First-principles data

Calculations on NaSmTiO4 [P4/nmm] with DFT (r2SCAN) yield a cell volume per atom of 13 A^3/atom.
Calculations on Mg2Zr2Ti [I4/mmm] with DFT (r2SCAN) yield a bulk modulus of 67 GPa.
Calculations on Sr2NiWO6 [I4/m] with r²SCAN+U yield a surface oxygen vacancy formation energy of 4.46 eV.
Calculations on a (150)-oriented surface of KPtSb2 [Cmcm] with r²SCAN+rVV10 yield a γ_surf of 0.6 J m⁻².
With DFT (r2SCAN), we obtain for a neutral Al vacancy in Ti3AlC2 [P63/mmc] a net magnetic moment of the vacancy supercell relative to the pristine supercell of 0.00 μB.
Calculations on BaAuZn2Ge [I4mm] with DFT (r2SCAN) yield a bulk modulus of 64 GPa.
Calculations on Tm2TeS2 [Immm] with r²SCAN+rVV10 yield a volumetric mass density of 6.22 g/cm^3 and a formation energy ΔEcp relative to the most competing phases of 1 meV/atom.
With DFT (r2SCAN), we obtain for a (100)-oriented surface of Sr3P4 [Fdd2] a γ_surf of 0.6 J m⁻².